DFT results

Formula  System  Method  Remark  Diffuseness 1 - p of electron scattering (share of drift momentum lost, 0 if specular)  Added resistivity times thickness per surface of a thick film (averaged over current directions) [μΩ cm nm]  Added resistivity times thickness per surface of a thick film (current along [1-10]) [μΩ cm nm]  Added resistivity times thickness per surface of a thick film (current along [001]) [μΩ cm nm]
fluorite PtAl2(110) roughened by 0.5 monolayer of its own atoms on random lattice sites  2-sample average, 148 Å² lateral cell  r2SCAN + Boltzmann transport  this method missed its lab check on pure metals  0.739  10.75  9.59  11.90